DFT results

Within the study of a defect (r²SCAN, against HSE06's band edges), an interstitial H atom in copper zinc silicon selenide (Cu2ZnSiSe4) (space group No. 7) is found to have a defect formation energy at mid-gap under the most favorable growth conditions of 1.74 eV.

Within the study of a defect (r²SCAN+rVV10, against HSE06's band edges), N at the Se position in Be4TeSe3 (space group No. 121) is found to have a defect formation energy at mid-gap under the most favorable growth conditions of 1.04 eV.

N at the S position in Mg9W12O2H2S24Cl16 (space group No. 143) was studied in the study of a defect (r²SCAN+rVV10, against HSE06's band edges), where its defect formation energy at mid-gap under the most favorable growth conditions equals 2.36 eV.

Within the study of a defect (r²SCAN, against HSE06's band edges), an Ag vacancy in Ag2Te3O8 (space group No. 14) is found to have a defect formation energy at mid-gap under the most favorable growth conditions of 0.33 eV.